Computed values

formula  symmetry  experiment  functional  result
zinc selenide (ZnSe)  R3m  -  r²SCAN  average volume of zinc atoms by Bader partitioning 14.6 Å^3; average volume of selenium atoms by Bader partitioning 30.8 Å^3
C$_{22}$H$_{20}$CdN$_6$O$_{10}$  P-1  -  r2SCAN+rVV10  volume 9.4 A^3/atom
sodium calcium neptunium selenide (Na$_3$Ca$_2$NpSe$_6$)  C2/m  -  r2SCAN+rVV10  magnetic moment per atom 0.00 Bohr magnetons per atom
intermetallic Ca$_2$RhIrSn$_4$  Amm2  -  r²SCAN  CIE L* 73; a* (CIELAB colour) 1; b* 0.00; C* 1
hafnium tin oxide (Hf$_3$SnO$_8$)  P2  -  HSE  calculated minimum direct band gap 5.63 eV; calculated energy gap including spin-orbit interaction 5.51 eV; calculated minimum vertical band gap in the presence of SOC 5.63 eV
barium strontium zinc phosphide (Ba$_2$SrZn$_2$P$_4$)  C2/m  -  HSE  calculated minimum direct band gap 0.55 eV; calculated energy gap including spin-orbit interaction 0.48 eV; calculated minimum vertical band gap in the presence of SOC 0.55 eV
Mn$_2$BrF$_3$  P-3m1  -  r2SCAN+U+rVV10  electric field gradient V$_{zz}$ at Br 6.52 ×10²¹ V/m²; asymmetry parameter of the electric field gradient at Br 0.00; Br quadrupolar coupling constant C$_Q$ (absolute value) 48.7 MHz; position of the highest-frequency peak in the bromine NQR spectrum 24.3 MHz; electric field gradient V$_{zz}$ at F -4.32 ×10²¹ V/m²; asymmetry parameter of the electric field gradient at F 0.37
Y$_3$PO$_3$  C2/m  -  r2SCAN + spin-orbit coupling  VB spin splitting 0.00 meV; k-linear spin-splitting coefficient of the valence band 0.00 eV Å; energy separation of the spin-split conduction bands 0.00 meV; CB spin-splitting coefficient α 0.00 eV Å
Th(SO$_4$)(TeO$_3$)  P2$_1$/c  -  r2SCAN+rVV10  conduction-band effective mass 6.40 mₑ
intermetallic Mg$_2$NiAu$_8$  Immm  -  r²SCAN  formation energy -0.22 eV atom⁻¹
titanium vanadium sulfide (Ti$_2$VS$_6$)  P-1  -  r2SCAN+rVV10  volume 18.8 A^3/atom
SrCu$_2$(BO$_3$)$_2$  I4/mcm  -  r2SCAN+U  minimum B–O interatomic distance 1.36 Å; minimum Cu–O interatomic distance 1.92 Å; minimum Sr–O interatomic distance 2.63 Å
Ba2Mg3ZnGe4  P-4m2  -  r²SCAN  plasma frequency 4.55 eV; root-mean-square Fermi velocity 10.0 ×10⁵ m/s; bulk resistivity × electron mean free path 26.6 ×10⁻¹⁶ Ω m²; minimum plasma energy ħω_p 0.61 eV; largest intraband plasma frequency 5.56 eV; figure of merit ρλ along the optimal transport axis 17.9 ×10⁻¹⁶ Ω m²
intermetallic YZr$_2$Pd$_9$  P4/mmm  -  r²SCAN  formation energy -0.87 eV atom⁻¹
YZnSn2  P4/nmm  -  r²SCAN  formation energy -0.48 eV atom⁻¹
intermetallic PdCu$_9$Au$_2$  P4/mmm  -  r²SCAN  real part ε$_1$ of the complex permittivity for 633 nm light -12; imaginary permittivity ε″ at 633 nm 12
Y$_4$P$_2$Te  R-3m  -  r2SCAN+rVV10  Fermi-level density of states g(E$_F$) in the presence of SOC 0.41 per eV per atom
TlPbSeI  R3m  -  r2SCAN+rVV10  energy spacing of the two uppermost valence bands 1.41 eV
NbW$_2$Se$_4$S$_2$  R3m  -  r2SCAN+rVV10  average volume of niobium atoms by Bader partitioning 12.5 Å^3; average volume of tungsten atoms by Bader partitioning 14.3 Å^3; average volume of selenium atoms by Bader partitioning 23.8 Å^3; average volume of sulfur atoms by Bader partitioning 23.2 Å^3
ScTi2TaN4  P2/m  -  r²SCAN  R(450 nm) 41 %; R(550 nm) 77 %; R(633 nm) 85 %; R(650 nm) 87 %
BaIBr  Pnma  -  r2SCAN+rVV10 shifted to the HSE06 gap  E$_{onset}$ (direct absorption, α = 1/μm) 5.09 eV; calculated offset of the absorption onset above the band gap 0.65 eV; E$_{onset}$ (direct absorption, α = 10/μm) 5.66 eV; α at 589 nm (direct transitions only) 0.00 per μm; η$_{max}$ of an ideal 0.5 μm thick solar cell (direct transitions only) 0.0 %
Hg·NH$_3$  Aem2  -  r2SCAN+rVV10  formation energy -0.25 eV atom⁻¹
bismuth tin sulfide (BiSn$_3$S$_6$)  P2$_1$/m  -  r2SCAN+rVV10  average Bader charge of Bi 1.34 e; average Bader charge of Sn 1.36 e; average Bader charge of S -0.90 e
Al2(SeO4)3  R-3  Al2(SeO4)3 (phase not stated): formation enthalpy = -2561.7 kJ/mol (298.15 K, crystallinity not checked, solution calorimetry)  r²SCAN  formation energy -1.42 eV atom⁻¹